## non-crystalline Ga-Zn oxide of metal composition Ga:Zn = 1:2, Zn atom (neighbours O at 1.94, 1.94, 1.99 and 2.14 Å; nearest metal Ga at 2.80 Å; 3.04 Å from the defect) at an O vacancy holding one H (charge 0; as H on metal; the missing O was bonded to 1 Ga and 2 Zn; nearest metals Ga at 1.8 Å, Zn at 1.9 Å, Zn at 2.1 Å, Zn at 3.0 Å and Ga at 3.4 Å)
HSE06 on r2SCAN geometries results
remark: not checked against measurements; a learned potential made the glass; the isotropic part lacks core polarization; this form is never the stable one in HSE06
isotropic ⁶⁷Zn hyperfine coupling constant: 8.6 MHz
smallest-magnitude principal value of the ⁶⁷Zn hyperfine tensor: 7.8 MHz
intermediate-magnitude ⁶⁷Zn A-tensor principal component: 8.0 MHz
principal ⁶⁷Zn hyperfine coupling constant of largest magnitude: 10.1 MHz

## bcc W(310) surface vacancy, bigger slab supercell, 156 atomic sites, without reconstruction
r2SCAN results
remark: this method missed its lab check on pure metals' adatoms
migration barrier parallel to [001]: 2.10 eV
activation energy for migration across [001]: 2.84 eV